| compound | case | method | E_f(Cl_i) at E_F = E_VBM + E_g/2 with μ_Cl at its elemental value [eV] |
|---|---|---|---|
| andalusite (Al2SiO5) | interstitial Cl (Cl_{i}) | the study of a defect (r2SCAN, against HSE06's band edges) | 0.27 |